First-principles data

[B2GP-PLYP-D3(BJ)//ωB97X-D3(BJ)] gas-phase SiHF2Br fragmenting into SiHF2 and atomic bromine (remark: not checked against measurements): bond cleavage energy at 0 K = 4.16 eV
[B2GP-PLYP-D3(BJ)//ωB97X-D3(BJ)] the gas-phase dissociation Si(SiH3)Cl → Si(SiH3) + Cl (remark: not checked against measurements): bond cleavage energy at 0 K = 4.26 eV
[CCSD(T)//ωB97X-D3(BJ)] gas-phase BHFCl fragmenting into BFCl and atomic hydrogen (remark: not checked against measurements): bond cleavage energy at 0 K = 4.53 eV
[ωB97M-V//ωB97X-D3(BJ)] the gas-phase dissociation SiCl3(acac) → SiCl3 + acac, acac: acetylacetonato (remark: not checked against measurements): bond cleavage energy at 0 K = 4.22 eV
[CCSD(T)//ωB97X-D3(BJ)] gas-phase SnCl2Br2 fragmenting into SnCl2Br and atomic bromine (remark: not checked against measurements): bond cleavage energy at 0 K = 3.02 eV
[B2GP-PLYP-D3(BJ)//ωB97X-D3(BJ)] gas-phase dissociation dmp → CH2NMe2 + C2H4, parent molecule: 3-dimethylaminopropyl radical (remark: not checked against measurements): bond cleavage energy at 0 K = 0.57 eV
[ωB97M-V//ωB97X-D3(BJ)] gas-phase dissociation MgCl(OSiMe3) → Mg(OSiMe3) + Cl (remark: not checked against measurements): bond cleavage energy at 0 K = 4.86 eV
[CCSD(T)//ωB97X-D3(BJ)] the gas-phase dissociation SnMeF3 → SnMeF2 + F (remark: not checked against measurements): bond cleavage energy at 0 K = 4.98 eV
[B2GP-PLYP-D3(BJ)//ωB97X-D3(BJ)] gas-phase dissociation NiCl2(NHMe2) → NiCl(NHMe2) + Cl (remark: not checked against measurements): bond cleavage energy at 0 K = 2.89 eV
[CCSD(T)//ωB97X-D3(BJ)] reaction TaO(OH)2(g) → TaO(OH)(g) + OH(g) (remark: not checked against measurements): bond cleavage energy at 0 K = 5.47 eV
[PBE0-D3(BJ)//ωB97X-D3(BJ)] gas-phase dissociation GaMe2(AsH3) → GaMe2 + AsH3 (remark: not checked against measurements): bond cleavage energy at 0 K = 0.27 eV
[r2SCAN-D4//ωB97X-D3(BJ)] gas-phase dissociation LaH(vinyl)2 → LaH(vinyl) + C2H3 (remark: not checked against measurements): bond cleavage energy at 0 K = 3.11 eV